Computed values

| Crystal | System | Theory | Remark | Result |
|---|---|---|---|---|
| 0.25 ML O(hcp)/Ru(0001)-(2×2) | C atom (bonded to 3 H and Si; C-Si 1.86 Å; one of 4 alike) of intact adsorbed SiMe3(NHSiMe3), areal coverage of 0.99 per square nanometer | PBEsol ΔSCF on r²SCAN+rVV10 geometries | its lab check passed, but had no case like this; the hole is probably overscreened in this small cell | core-level C 1s binding energy (from the Fermi level, calibrated to one measured line) 284.09 eV |
| clean TiN(100) | C atom (in C2H6N; bonded to 3 H and N; one of 2 alike) of the adsorbed product of the step HfCp(NMe2)3 → Hf(C5H5)(NMe2)2* + NMe2*, areal coverage of 0.86 per square nanometer | RPBE ΔSCF on r²SCAN+rVV10 geometries | its lab check passed, but had no case like this; the program warned about the relaxation's electronic state; the product may have lower forms; the hole is probably overscreened in this small cell | core-level C 1s binding energy (from the Fermi level, calibrated to one measured line) 286.13 eV |
| amorphous SiO2 with 4.1 OH per nm² | C atom (in a molecule with no bond to the surface; bonded to 2 H, N and C; one of 2 alike) of intact adsorbed trimethyl(pyrrolidino)silane, coverage 0.69 per nm² | HSE06 ΔSCF on r²SCAN+rVV10 geometries | its lab check passed, but had no case like this; one small patch, and a learned potential made the glass; the surface is metastable, as it has a lower form; at best metastable, as a reacted form is lower | core-level C 1s binding energy (from the vacuum level of the adsorbate-free surface, calibrated to one measured line) 291.12 eV |
| bare α-Al2O3(0001) | C atom (in C4H12NSi; bonded to 3 H and N; one of 2 alike) of the adsorbed product of the step SiMe2(NMe2)2 → SiMe2(NMe2)* + NMe2*, coverage 0.73 per nm² | HSE06 ΔSCF on r²SCAN+rVV10 geometries | its lab check passed, but had no case like this; the product may have lower forms | core-level C 1s binding energy (from the vacuum level of the adsorbate-free surface, calibrated to one measured line) 290.72 eV |
| gaseous butylamine (BuNH2) | C atom (bonded to 3 H and C), molecule in isolation | HSE06 ΔSCF on r²SCAN+rVV10 geometries | - | core-level C 1s binding energy (from the vacuum level, calibrated to one measured line) 290.57 eV; core-level C 1s binding-energy shift (relative to C bonded to 4 H in gaseous CH4) -0.27 eV |
| clean W(110) surface | C atom (in C2H4O; bonded to 3 H and C, and to W of the surface) of reacted acetic acid (split into C2H4O (on W) and O (on W)), areal coverage of 0.88 per square nanometer | PBEsol ΔSCF on r²SCAN+rVV10 geometries | its lab check passed, but had no case like this; other products may be lower | core-level C 1s binding energy (from the Fermi level, calibrated to one measured line) 284.87 eV |
| gaseous benzotriazole | C atom (bonded to H and 2 C; C-C 1.38 to 1.41 Å; the lower in binding energy of 2 such), molecule in isolation | RPBE ΔSCF on r²SCAN+rVV10 geometries | - | core-level C 1s binding energy (from the vacuum level, calibrated to one measured line) 290.37 eV; core-level C 1s binding-energy shift (relative to C bonded to 4 H in gaseous CH4) -0.47 eV |
| hydroxylated monoclinic HfO2(-111) surface (2.3 terminal OH/nm², 2.3 bridging OH/nm²) | C atom (bonded to 2 C and S) of intact adsorbed PhSH, areal coverage of 0.76 per square nanometer | r²SCAN ΔSCF on r²SCAN+rVV10 geometries | its lab check passed, but had no case like this | core-level C 1s binding energy (from the vacuum level of the adsorbate-free surface, calibrated to one measured line) 290.39 eV |
| clean NiAl(110) | C atom (in C5CrO5; bonded to Cr, and to 2 Ni and 2 Al of the surface) of reacted Cr(CO)6 (split into C5CrO5 (on Al and Ni) and CO (on Ni)), areal coverage of 1.08 per square nanometer | r²SCAN ΔSCF on r²SCAN+rVV10 geometries | its lab check passed, but had no case like this; other products may be lower | core-level C 1s binding energy (from the Fermi level, calibrated to one measured line) 282.69 eV |
| bare amorphous InGaZnO4 substrate | C atom (bonded to 2 O and C) of intact adsorbed acetic acid, areal coverage of 0.86 per square nanometer | PBEsol ΔSCF on r²SCAN+rVV10 geometries | its lab check passed, but had no case like this; one small patch, and a learned potential made the glass; at best metastable, as a reacted form is lower; less sure, as electrons probably drifted into a level that the hole pulls down | core-level C 1s binding energy (from the vacuum level of the adsorbate-free surface, calibrated to one measured line) 294.47 eV |
| Si(100)-(2×1), with one Cl on each dimer atom | C atom (in C11H13Hf; bonded to 3 H and Hf) of reacted HfCp2Me2 (split into C11H13ClHf (with Cl from the slab, with no bond to the surface) and CH3 (on Si)), coverage 0.85 per nm² | r²SCAN ΔSCF on r²SCAN+rVV10 geometries | its lab check passed, but had no case like this; other products may be lower | core-level C 1s binding energy (from the vacuum level of the adsorbate-free surface, calibrated to one measured line) 288.08 eV |
| clean Ge(100)-p(2×2) surface with asymmetric dimers | C atom (in C2H6N; bonded to 3 H and N; one of 2 alike) of the adsorbed product of the step Hf(NMe2)4 → Hf(NMe2)3* + NMe2*, areal coverage of 0.78 per square nanometer | HSE06 ΔSCF on r²SCAN+rVV10 geometries | its lab check passed, but had no case like this; the product may have lower forms | core-level C 1s binding energy (from the vacuum level of the adsorbate-free surface, calibrated to one measured line) 289.99 eV |
| gaseous tetraethoxysilane (Si(OEt)4) | C atom (bonded to 2 H, O and C; one of 4 alike), isolated molecule | RPBE ΔSCF on r²SCAN+rVV10 geometries | - | core-level C 1s binding energy (from the vacuum level, calibrated to one measured line) 291.88 eV; core-level C 1s binding-energy shift (relative to C bonded to 4 H in gaseous CH4) 1.04 eV |
| bare Ir(111) | C atom (in C9H15Pt; bonded to H, 2 C and Pt; one of 2 alike) of the adsorbed product of the step Pt(MeCp)Me3 → C9H15Pt* + H* (Pt(MeCp)Me3 dissociates at a C-H bond of the ring's methyl), coverage 0.98 per nm² | PBEsol ΔSCF on r²SCAN+rVV10 geometries | its lab check passed, but had no case like this; the product may have lower forms | core-level C 1s binding energy (from the Fermi level, calibrated to one measured line) 284.75 eV |
| bare Cu(111) | C atom (bonded to 3 H and Si; one of 3 alike) of intact adsorbed SiMe3Cl, coverage 1.14 per nm² | r²SCAN ΔSCF on r²SCAN+rVV10 geometries | its lab check passed, but had no case like this; the hole is probably overscreened in this small cell | core-level C 1s binding energy (from the Fermi level, calibrated to one measured line) 284.39 eV |
| (110) surface of molybdenum with a 2×1 superstructure of oxygen in threefold hollows at half-monolayer coverage | C atom (bonded to 3 H and Al; one of 2 alike) of intact adsorbed AlMe2(OiPr), areal coverage of 0.89 per square nanometer | RPBE ΔSCF on r²SCAN+rVV10 geometries | its lab check passed, but had no case like this; at best metastable, as a reacted form is lower; the hole is probably overscreened in this small cell | core-level C 1s binding energy (from the Fermi level, calibrated to one measured line) 283.47 eV |